Simulation summary

Within AM05, cubic RhPt3 [No. 221] is found to have a DOS near EF (about ±0.4 eV) of 1.576 states/eV per atom. Within rev-vdW-DF2, a substitutional Sr dopant (SrRb) in cubic rubidium (Rb) [No. 229] (substituted fraction x = 1/32) is found to have a DOS near EF (about ±0.4 eV) of 0.918 states/eV per atom. A Ga dopant on a Pd site (GaPd) in tetragonal PdAu [No. 129] (substituted fraction x = 1/16) was studied in DFT (PBE) (remark: doubtful), where its DOS near EF (about ±0.4 eV) equals 0.634 states/eV per atom. Within DFT (PBE), a neutral Mo-on-W antisite defect (MoW) in hexagonal ordered W0.5Mo0.5Si [No. 187] (36-atom host supercell) is found to have a DOS near EF (about ±0.4 eV) of 0.390 states/eV per atom. A neutral Al-on-Ru antisite in NbRu2Al [Fm-3m] (32-atom cell) was studied in WC (remark: doubtful), where its DOS near EF (about ±0.4 eV) equals 0.185 states/eV per atom. A neutral N vacancy (VN) in hexagonal ordered Zr0.5Ti0.5N [No. 187] (36-atom host supercell) was studied in DFT (PBEsol), where its DOS near EF (about ±0.4 eV) equals 0.327 states/eV per atom. orthorhombic ordered Ni2Ge0.5Si0.5 [No. 31] was studied in DFT-LDA, where its DOS near EF (about ±0.4 eV) equals 0.428 states/eV per atom. Au substituting for Pt in IrPt [R-3m] (1 in 16) was studied in r2SCAN meta-GGA, where its DOS near EF (about ±0.4 eV) equals 1.239 states/eV per atom. Within SCAN, a P dopant on a N site (PN) in orthorhombic Ti2NbCN2 [No. 71] (dopant: P, 25%) is found to have a DOS near EF (about ±0.4 eV) of 0.294 states/eV per atom. Within DFT (PBE), a S dopant on a N site (SN) (next to 1 Hf, 1 Nb and 4 Zr) in monoclinic Hf2Zr3NbN6 [No. 10] (substituted fraction x = 1/12) is found to have a DOS near EF (about ±0.4 eV) of 0.321 states/eV per atom. A Ta dopant on a Nb site (TaNb) (4-fold site) in tetragonal Nb3Ga2 [No. 127] (substituted fraction x = 1/18) was studied in revTPSS, where its DOS near EF (about ±0.4 eV) equals 0.417 states/eV per atom. Within DFT (PBE), monoclinic Ta2Nb4C3 [No. 12] is found to have a DOS near EF (about ±0.4 eV) of 0.418 states/eV per atom. A Si dopant on an As site (SiAs) (site 1 of 2) in orthorhombic Al4NAs2Sb [No. 25] (substituted fraction x = 1/8) was studied in r2SCAN meta-GGA, where its DOS near EF (about ±0.4 eV) equals 0.105 states/eV per atom. Within optB88-vdW, rhombohedral VCoNiSi3 [No. 160] is found to have a DOS near EF (about ±0.4 eV) of 0.566 states/eV per atom. Within DFT (PBE), BaSrNb2O6 [P4/mmm] is found to have a DOS near EF (about ±0.4 eV) of 0.232 states/eV per atom. Within DFT (PBEsol), orthorhombic ordered InP0.25As0.5Sb0.25 [No. 65] is found to have a DOS near EF (about ±0.4 eV) of 0.476 states/eV per atom. A Cd dopant on a Na site (CdNa) in tetragonal Na2BaNBr [No. 123] (dopant: Cd, 25%) was studied in DFT (PBEsol), where its DOS near EF (about ±0.4 eV) equals 0.189 states/eV per atom. An Au dopant on a Cu site (AuCu) in rhombohedral AgCuAl2 [No. 160] (dopant: Au, 25%) was studied in PW91, where its DOS near EF (about ±0.4 eV) equals 0.318 states/eV per atom. La4AgHgCu2Sb8 [I-42m] was studied in DFT (PBE) (remark: doubtful), where its DOS near EF (about ±0.4 eV) equals 0.214 states/eV per atom. Within DFT (PBE), a neutral interstitial C atom (C_i) in titanium nitride (TiN) (32-atom host supercell) is found to have a DOS near EF (about ±0.4 eV) of 0.365 states/eV per atom. A neutral Hf vacancy in Hf2CN [P-3m1] (36-atom cell) was studied in BLYP, where its DOS near EF (about ±0.4 eV) equals 0.283 states/eV per atom. Within r2SCAN meta-GGA, Si substituting for B (site 6 of 8) in B8N7P [Pm] (12.5% Si) is found to have a DOS near EF (about ±0.4 eV) of 0.084 states/eV per atom. Within r2SCAN meta-GGA, a neutral Ti-on-Zr antisite defect (TiZr) in tetragonal ZrTi2N3 [No. 139] (30-atom host supercell) is found to have a DOS near EF (about ±0.4 eV) of 0.406 states/eV per atom. A neutral Sr vacancy in SrCu2O3 [Cmmm] (36-atom cell) was studied in WC, where its DOS near EF (about ±0.4 eV) equals 0.347 states/eV per atom. Within r2SCAN meta-GGA, orthorhombic WGeSi [No. 63] is found to have a DOS near EF (about ±0.4 eV) of 0.161 states/eV per atom. A neutral Al vacancy (VAl) in hexagonal BaAlGe [No. 187] (24-atom host supercell) was studied in DFT (PBE), where its DOS near EF (about ±0.4 eV) equals 0.552 states/eV per atom. W substituting for Mo in HfMoSi2C4 [P3m1] (1 in 4) was studied in DFT (PBEsol), where its DOS near EF (about ±0.4 eV) equals 0.268 states/eV per atom. Within WC, C15 TiCo2 [Fd-3m] is found to have a DOS near EF (about ±0.4 eV) of 1.388 states/eV per atom. Within MS2, orthorhombic Mg3FeB8 [No. 65] is found to have a DOS near EF (about ±0.4 eV) of 0.263 states/eV per atom, a degree of spin polarisation around EF of 9.60 % and a maximum site-projected spin moment of 1.432 μB. A Cr dopant on a vanadium site (Cr_V) in orthorhombic WVC2 [No. 25] (dopant: Cr, 25%) was studied in r2SCAN meta-GGA (remark: doubtful), where its DOS near EF (about ±0.4 eV) equals 0.503 states/eV per atom. Within DFT (PBE), tetragonal Fe2CoNi [No. 123] is found to have a DOS near EF (about ±0.4 eV) of 0.992 states/eV per atom, a degree of spin polarisation around EF of -40.34 % and a maximum site-projected spin moment of 2.537 μB. petříčekite (copper diselenide) was studied in DFT (PBE), where its DOS near EF (about ±0.4 eV) equals 0.458 states/eV per atom.